DFT results

r2SCAN+rVV10 predicts that cubic Cs$_{2}$LiBiBr$_{6}$ [No. 225] has a ΔE$_{f}$ of -1.6 eV per atom.
r2SCAN gives Ca2CdIn [Fm-3m] a ΔE$_{f}$ of -0.5 eV per atom.
r2SCAN gives Be3Zn2SiP2 [Imm2] a ΔE$_{f}$ of 0.0 eV per atom.
rev-vdW-DF2 gives orthorhombic SnAs$_{2}$S [No. 31] a ΔE$_{f}$ of -0.3 eV per atom.
r2SCAN predicts that monoclinic titanium diphosphide (TiP$_{2}$) [No. 12] has a ΔE$_{f}$ of -0.7 eV per atom.
r2SCAN gives rhombohedral Rb$_{4}$Ta$_{3}$SbO$_{12}$ [No. 160] a ΔE$_{f}$ of -2.5 eV per atom.
r2SCAN+rVV10 gives Sr2Lu5As5 [I4/mmm] a ΔE$_{f}$ of -1.4 eV per atom.
r2SCAN gives orthorhombic MoReB [No. 69] a ΔE$_{f}$ of -0.3 eV per atom.
r2SCAN predicts that Cs2Au [I4/mmm] has a ΔE$_{f}$ of -0.2 eV per atom.
r2SCAN+rVV10 gives tetragonal Sr$_{2}$Au$_{5}$Cd$_{6}$O$_{2}$ [No. 139] a ΔE$_{f}$ of -0.9 eV per atom.
r2SCAN predicts that orthorhombic Dy$_{2}$Tl$_{5}$In [No. 38] has a ΔE$_{f}$ of -0.3 eV per atom.
r2SCAN gives tetragonal MoTiK2O6 [P4mm, tetragonal] a ΔE$_{f}$ of -2.5 eV per atom.
r2SCAN+rVV10 gives tetragonal manganese silicon diphosphide (MnSiP$_{2}$) [No. 122] a ΔE$_{f}$ of -0.4 eV per atom.
r2SCAN predicts that cubic CaMgPd$_{2}$ [No. 225] has a ΔE$_{f}$ of -0.6 eV per atom.
r2SCAN gives hexagonal TaWSi [No. 189] a ΔE$_{f}$ of -0.4 eV per atom.
r2SCAN gives trigonal KSnGeH [No. 156] a ΔE$_{f}$ of -0.2 eV per atom.
r2SCAN gives monoclinic K$_{2}$MgSnS$_{4}$ [No. 10] a ΔE$_{f}$ of -1.2 eV per atom.
r2SCAN+rVV10 predicts that orthorhombic CrAsS [No. 31] has a ΔE$_{f}$ of -0.6 eV per atom.
vdW-DF3-opt2 predicts that monoclinic chlorine nitrate (NO$_{3}$Cl) [No. 4] has a ΔE$_{f}$ of -0.2 eV per atom.
r2SCAN gives Th2MoC2 [C2/m] a ΔE$_{f}$ of -0.3 eV per atom.
r2SCAN gives tetragonal BaCdPb$_{3}$ [No. 107] a ΔE$_{f}$ of -0.4 eV per atom.
PBEsol gives tetragonal SrCu$_{2}$GeSb [No. 129] a ΔE$_{f}$ of -0.4 eV per atom.
r2SCAN+rVV10 predicts that tetragonal lutetium oxide iodide (LuOI) [No. 130] has a ΔE$_{f}$ of -2.9 eV per atom.
r2SCAN gives hexagonal Mg$_{2}$HfAl$_{5}$B$_{4}$ [No. 187] a ΔE$_{f}$ of -0.2 eV per atom.